r²SCAN+rVV10 run on calcium and zirconium co-doped GaN, hexagonal BN-like polymorph with planarity enforced, 16.7% and 16.7% of cation sites respectively, stress-free, Ga32Ca8Zr8N48 SQS supercell, one configuration finished: effective number of nearest neighbors of N = 3.7, average bond length of N = 2.038 Å
r²SCAN+rVV10 run on wurtzite GaN co-doped with Ca (25% of cation sites) and Zr (25% of cation sites), stress-free, Ga24Ca12Zr12N48 SQS supercell, one configuration finished: effective number of nearest neighbors of N = 3.4, average bond length of N = 2.027 Å
r²SCAN+rVV10 run on tetragonal P42/nmc HfO2 co-doped with V on 6.25% of cation sites and N on 3.12% of anion sites, stress-free, Hf30V2O62N2 SQS supercell, one configuration finished: effective number of nearest neighbors of N = 1.1, average bond length of N = 1.711 Å
r²SCAN+rVV10 run on Nb,N-codoped polar orthorhombic HfO2 (Pca2₁) with Nb on 12.5% of cation sites and N on 6.25% of anion sites, stress-free, Hf28Nb4O60N4 SQS supercell, one configuration finished: effective number of nearest neighbors of N = 3.7, average bond length of N = 2.092 Å
r²SCAN+rVV10 run on Zn/Zr co-doped rocksalt AlN with 16.7% Zn and 16.7% Zr on the cation sites, stress-free, Al32Zn8Zr8N48 SQS supercell, one configuration finished: effective number of nearest neighbors of N = 5.7, average bond length of N = 2.086 Å
r²SCAN+rVV10 run on Al0.83Sc0.17N, layered hexagonal, buckling suppressed by constraint, Ga dopant on 33.3% of cation sites, stress-free, Al24Ga16Sc8N48 SQS supercell, one configuration finished: effective number of nearest neighbors of N = 4.4, average bond length of N = 1.989 Å
r²SCAN+rVV10 run on wurtzite Ga0.75Sc0.25N with Gd on 4.17% of the cation sites, stress-free, one quasi-random Ga34Sc12Gd2N48 cell finished: effective number of nearest neighbors of N = 3.8, average bond length of N = 1.987 Å
r²SCAN+rVV10 run on Ti/C co-doped Al0.67Sc0.33N (2.08% Ti on metal sites, 2.08% C on anion sites) constrained to the flat-layered hexagonal geometry, stress-free, Al31Sc16TiCN47 SQS supercell, one configuration finished: effective number of nearest neighbors of N = 4.6, average bond length of N = 2.015 Å, effective number of nearest neighbors of C = 4.6, average bond length of C = 2.064 Å
r²SCAN+rVV10 run on zinc blende AlN with Ca on 8.33% of the cation sites and Si on 8.33% of the cation sites, stress-free, one quasi-random Al40Ca4Si4N48 cell finished: effective number of nearest neighbors of N = 3.7, average bond length of N = 1.885 Å
r²SCAN+rVV10 run on wurtzite GaN co-doped with Sr (12.5% of cation sites) and Ge (12.5% of cation sites), stress-free, Ga36Sr6Ge6N48 SQS supercell, one configuration finished: effective number of nearest neighbors of N = 3.5, average bond length of N = 1.946 Å
r²SCAN+rVV10 run on wurtzite AlN co-doped with Mg (16.7% of cation sites) and Hf (16.7% of cation sites), (0001)-oriented film at 0% biaxial strain, single Al32Mg8Hf8N48 special quasirandom structure finished: effective number of nearest neighbors of N = 3.8, average bond length of N = 1.940 Å
r²SCAN+rVV10 run on zb-Al0.67Sc0.33N:La with La on 12.5% of cation sites, stress-free, Al26Sc16La6N48 SQS supercell, one configuration finished: effective number of nearest neighbors of N = 3.5, average bond length of N = 1.987 Å
r²SCAN+rVV10 run on wurtzite AlN with Ca on 25% of the cation sites and Zr on 25% of the cation sites, stress-free, one quasi-random Al24Ca12Zr12N48 cell finished: effective number of nearest neighbors of N = 3.2, average bond length of N = 1.981 Å
r²SCAN+rVV10 run on lutetium-doped Al0.83Sc0.17N, rocksalt phase, doping level 2.08% of cation sites, stress-free, Al39Sc8LuN48 SQS supercell, one configuration finished: effective number of nearest neighbors of N = 5.8, average bond length of N = 2.064 Å
r²SCAN+rVV10 run on zb-Al0.83Sc0.17N:Lu with Lu on 12.5% of cation sites, stress-free, Al34Sc8Lu6N48 SQS supercell, one configuration finished: effective number of nearest neighbors of N = 3.8, average bond length of N = 1.948 Å
r²SCAN+rVV10 run on zinc blende Al0.75Sc0.25N with Zr on 6.25% of the cation sites and compensating vacancies on 2.08% of the cation sites, stress-free, one quasi-random Al32Sc12Zr3N48 cell finished: effective number of nearest neighbors of N = 3.8, average bond length of N = 1.947 Å